[HSE] tetragonal MgCu2O4 (No. 88), point defect Va_Cu: (+/2+) double donor level above the valence band = 1.07 eV, (+/2+) double donor level below the conduction band = 1.05 eV, (0/+) donor level above the valence band = 1.32 eV, (0/+) donor level below the conduction band = 0.80 eV
[r²SCAN+rVV10 with HSE06 band edges] InGa3As4 (P-43m), Si on Ga's site (remark: further charges may be stable): (0/+) donor level above the valence band = 0.99 eV, (0/+) donor level below the conduction band = 0.01 eV
[HSE] tetragonal ordered Mg0.2Cd0.8Se (No. 82), point defect Cd_i (remark: further charges may be stable): (+/2+) double donor level above the valence band = 1.84 eV, (+/2+) double donor level below the conduction band = 0.10 eV, (0/+) donor level above the valence band = 1.92 eV, (0/+) donor level below the conduction band = 0.02 eV
[HSE] Ba4B2ON4 (Cmce), interstitial H: (-/+) transition level above the valence band = 2.43 eV, (-/+) transition level below the conduction band = 1.58 eV
[r²SCAN with HSE06 band edges] BiCuPdSe3 (P212121), Cu on Pd's site (remark: further charges may be stable): (-/0) acceptor level above the valence band = 0.90 eV, (-/0) acceptor level below the conduction band = 0.10 eV
[r²SCAN+rVV10 with HSE06 band edges] tetragonal AlAgSiSe4 (No. 82), point defect Mg_Al: (-/0) acceptor level above the valence band = 0.17 eV, (-/0) acceptor level below the conduction band = 2.77 eV
[DD-RSH-CAM] 2H-WS2, point defect S_W: (-/0) acceptor level above the valence band = 0.95 eV, (-/0) acceptor level below the conduction band = 0.67 eV
[DD-RSH-CAM] β-NaFeO2-type InLiSe2, point defect Sn_In: (0/+) donor level above the valence band = 2.50 eV, (0/+) donor level below the conduction band = 0.80 eV, (-/0) acceptor level above the valence band = 2.55 eV, (-/0) acceptor level below the conduction band = 0.76 eV
[PBE0] theta-Al2O3 (No. 12), point defect Si_Al: (-/+) transition level above the valence band = 6.58 eV
[HSE] InTa(PO4)2(SO4) (Cc), interstitial H: (0/+) donor level above the valence band = 4.29 eV, (0/+) donor level below the conduction band = 0.75 eV, (-/0) acceptor level above the valence band = 4.36 eV, (-/0) acceptor level below the conduction band = 0.68 eV
[HSE] defect chalcopyrite Al2HgSe4, point defect N_Se (remark: further charges may be stable): (-/0) acceptor level above the valence band = 0.79 eV, (-/0) acceptor level below the conduction band = 1.62 eV
[r²SCAN+rVV10 with HSE06 band edges] InGa2Sb3 (Cc), O on Sb's site, site 4a at 0.37 0.41 0.11: (-/+) transition level above the valence band = 0.17 eV, (-/+) transition level below the conduction band = 0.48 eV
[r²SCAN+rVV10 with HSE06 band edges] triclinic BiAgP2S6 (No. 2), point defect As_S, Wyckoff position 2i (0.32, 0.3, 0.03): (-/+) transition level above the valence band = 0.72 eV, (-/+) transition level below the conduction band = 1.19 eV
[HSE] K2Mg2AsP (P4mm), As vacancy: (+/2+) double donor level above the valence band = 0.47 eV, (+/2+) double donor level below the conduction band = 1.80 eV, (0/+) donor level above the valence band = 2.09 eV, (0/+) donor level below the conduction band = 0.17 eV
[r²SCAN] 4H-SiC (No. 186), Ga_Si–Mg_Si: (-/0) acceptor level above the valence band = 0.37 eV, (2-/-) double acceptor level above the valence band = 0.81 eV, (3-/2-) triple acceptor level above the valence band = 1.56 eV
[DD-RSH-CAM] cubic ordered In0.25Al0.75P (No. 215), point defect H_i: (-/+) transition level above the valence band = 1.53 eV, (-/+) transition level below the conduction band = 1.03 eV
[HSE] SiP2O7 (P63/m), V on Si's site: (3-/2-) triple acceptor level above the valence band = 8.01 eV, (3-/2-) triple acceptor level below the conduction band = 0.18 eV
[HSE] orthorhombic ZnTbCsSe3 (No. 63), point defect Tb_Zn (remark: further charges may be stable; 4f levels left out): (0/+) donor level above the valence band = 2.45 eV, (0/+) donor level below the conduction band = 0.53 eV
[HSE] wurtzite ZnS (P63mc), Al on Zn's site: (0/+) donor level above the valence band = 3.40 eV, (0/+) donor level below the conduction band = 0.04 eV [experimental value: ZnS (phase not stated): defect level below the conduction band = 100 meV, or 0.1 eV (for Al, donor), defect level below the conduction band = 0.1 eV (for Al, donor, approximate)]
[DD-RSH-CAM] hexagonal Ga2S3, point defect S_Ga, Wyck. 6a, frac. coords. 0.02 0.36 0.66 (remark: further charges may be stable): (3-/2-) triple acceptor level above the valence band = 2.39 eV, (3-/2-) triple acceptor level below the conduction band = 1.12 eV
[HSE] monoclinic ReLi5O6 (No. 12), point defect N_O, Wyckoff position 4i (0.27, 0, 0.73): (2+/3+) triple donor level above the valence band = 1.90 eV, (2+/3+) triple donor level below the conduction band = 1.70 eV
[HSE] Hg2ZnTe3 (Cc), Te on Hg's site, site 4a at 0 0.08 0: (+/2+) double donor level above the valence band = 0.10 eV, (+/2+) double donor level below the conduction band = 0.56 eV, (0/+) donor level above the valence band = 0.27 eV, (0/+) donor level below the conduction band = 0.39 eV
[PBE0] h-BN (P63/mmc), B on N's site: (-/0) acceptor level above the valence band = 3.75 eV, (2-/-) double acceptor level above the valence band = 5.03 eV
[r²SCAN with HSE06 band edges] triclinic SrBa3Sb2O9 (No. 2), point defect F_O, Wyckoff position 2i (0.42, 0.26, 0.57): (-/+) transition level above the valence band = 3.48 eV, (-/+) transition level below the conduction band = 1.64 eV